Q: What does VASP (PBEsol with hybrid band edges) give for ZnTe–MgTe alloy (3% MgTe) doped with P to 10^18.3 cm⁻³, grown at 1000 °C, anion share 0.25 and a hydrogen partial pressure of 10^0 bar, with a post-growth anneal at 450 °C (remark: in holes, at the solubility limit)?
A: The doping limit in cm⁻³ (log10) is 19.27.

Task: estimate the VASP (PBEsol with hybrid band edges) result for Be-doped GaAs (10^20.4 cm⁻³) grown at 900 °C with an anion share of 0.8 (remark: in holes, at the solubility limit).
Answer: doping limit in cm⁻³ (log10) 20.16

Task: estimate the HSE (33% exact exchange) defect energies in mass action result for lithium-doped ZnTe containing 40 mol% CdTe, with a dopant concentration of 10^17.25 cm⁻³, grown at 620 °C and anion share 1 (remark: in holes, at the solubility limit).
Answer: doping limit in cm⁻³ (log10) 18.87

Task: estimate the VASP (PBEsol with hybrid band edges) result for ZnTe doped to 10^17.4 cm⁻³ with phosphorus, grown at 930 °C in 10^0 bar of hydrogen with the anion chemical potential a fraction 0.5 of the way from the anion-poor to the anion-rich limit, and subsequently annealed at 400 °C (remark: in holes, at the solubility limit).
Answer: doping limit in cm⁻³ (log10) 19.00

Task: estimate the VASP (PBEsol with hybrid band edges) result for Na-doped SnSe (10^16.3 cm⁻³) grown at 400 °C with an anion share of 1 (remark: in holes, at the solubility limit).
Answer: doping limit in cm⁻³ (log10) 19.78

Task: estimate the DFT code (r2SCAN) result for Mg-doped InP (10^18.4 cm⁻³) grown at 450 °C with an anion share of 0.7 (remark: in holes, at the solubility limit).
Answer: doping limit in cm⁻³ (log10) 17.94

Task: estimate the DFT code (r2SCAN) result for Zn-doped GaAs (10^18.5 cm⁻³) grown at 900 °C with an anion share of 0.7 (remark: in holes, at the solubility limit).
Answer: doping limit in cm⁻³ (log10) 20.75

Task: estimate the VASP (PBEsol with hybrid band edges) result for Ga-doped (10^17.9 cm⁻³) GeSi with x_Si = 50% and a growth temperature of 750 °C (remark: in holes, at the solubility limit).
Answer: doping limit in cm⁻³ (log10) 19.98